Calculated properties

We ran r2SCAN+U on monoclinic LiFe2F6 in C2 and found that its crystallographic density Dx is 3.91 g/cc and its signed distance to the hull of all other phases (positive above) is 9 meV/atom.
We ran r2SCAN+rVV10 on monoclinic Cs2VTe3 in C2/m and found that its current spin polarization along the optimal direction is 0.0 %, its maximum altermagnetic spin splitting is 0.00 eV and its average altermagnetic (AM) splitting of opposite-spin bands is 0.000 eV.
When monoclinic tungsten diarsenide (WAs2) in C2/m (no spin) is calculated with r2SCAN+D4, the atomic volume is 16.8 Å^3/atom.
When monoclinic scandium carbodiimide (Sc2(CN2)3) in C2/m is calculated with PBE, the crystallographic density Dx is 2.28 g/cc, the signed distance to the hull of all other phases (positive above) is 7 meV/atom and the crystal binding energy relative to isolated atoms is 6.49 eV/atom.
We ran r2SCAN+U on orthorhombic Sr2FeSbO6 in Cmmm and found that its atomic volume is 12.6 Å^3/atom.
When monoclinic RbAgPO4 in P2/c is calculated with r2SCAN, the crystallographic density Dx is 3.93 g/cc and the crystal binding energy relative to isolated atoms is 4.41 eV/atom.
We ran PBE on triclinic AgMnF6 in P-1 and found that its crystallographic density Dx is 4.10 g/cc, its signed distance to the hull of all other phases (positive above) is -50 meV/atom and its crystal binding energy relative to isolated atoms is 3.57 eV/atom.
When Cs2LiScAu6 in Fm-3m is calculated with r2SCAN+rVV10, the heat of formation is -0.14 eV/atom.
We ran r2SCAN+rVV10 on LiVF3 in Pnc2 and found that its theoretical band gap is 2.96 eV.
We ran r2SCAN+U on cubic Mn7O8 in Fm-3m and found that its theoretical minimum direct band gap is 1.39 eV.
When monoclinic LiNiVF7 in C2 is calculated with r2SCAN+U, the maximum local magnetic moment is 1.75 μ_B, the Js is 0.00 T and the ferromagnetic stabilization energy relative to the lowest competing magnetic order is -5 meV per magnetic atom.
We ran HSE06 on GeO2 in Pa-3 and found that its theoretical band gap is 3.19 eV. Experiment gives GeO2 (amorphous) an optical gap of 5.63 eV.